Calculated properties

Compound  Symmetry  System  Functional  Remark  Result
Sr3Ga3Ge2SbO14  P321  -  r2SCAN  -  r2SCAN-calculated ε_inf 3.25
Ta₂WMo₂O₁₄  P1, #1  -  r²SCAN+rVV10  -  heat of formation -2.51 eV/atom
Ti3Cu2O  P4132  -  r2SCAN  the magnetic order is undecided  magnetic moment 0.00 μB per atom
NaCa₂Hf₅Al₆C₁₀  P-3m1, #164  -  r2SCAN  -  density ρ 6.34 g cm⁻³; formation energy with respect to competing phases 59 meV/atom; cohesive energy per atom 6.19 eV/atom; Fermi-level density of states 0.09 per eV per atom
NiAuGa  P4mm  (103) surface, no spin  r²SCAN+rVV10  -  surface energy σ 1.37 J m-2
TaVB₂  Cmcm, #63  -  r2SCAN  -  magnetic moment 0.00 μB per atom
Ag₅Hf₂F₁₃  P1, #1  -  r²SCAN+rVV10  -  density ρ 7.12 g cm⁻³; formation energy with respect to competing phases 40 meV/atom; cohesive energy per atom 4.67 eV/atom
Hf₂Nb₃BeGeSi₂  Pnma, #62  -  PBEsol  -  B_0 178 GPa
Cs₁₆Li₁₆Co₇BO₃₂  P1, #1  -  r²SCAN+U  -  density ρ 4.48 g cm⁻³; formation energy with respect to competing phases 24 meV/atom
ordered CdSn₀.₅Ge₀.₅N₂  Pmn2₁, #31  -  r2SCAN  -  magnetic moment 0.00 μB per atom
NaZr₆Ta₃Nb₆N₁₂S₆  P-62m, #189  -  r2SCAN  -  mean atomic volume 14.0 Å3/atom
La₃Nb₈O₂₄  C2/m, #12  (42-1) slab  r2SCAN  -  surface energy σ 1.06 J m-2
TiNbSe4  P2/m  -  r²SCAN+D4  -  B_0 37 GPa
HfGe2N4  P4122  -  r2SCAN  -  heat of formation -0.52 eV/atom
GaTi₃₆O₁₈  P-3m1, #164  -  r2SCAN  -  density ρ 5.17 g cm⁻³; formation energy with respect to competing phases 22 meV/atom; cohesive energy per atom 5.99 eV/atom; Fermi-level density of states 0.32 per eV per atom
Fr₃WAsSe₃  Pnma, #62  -  HSE06  -  calculated minimum direct band gap 2.08 eV; calculated electronic band gap E_g with SOC included 2.05 eV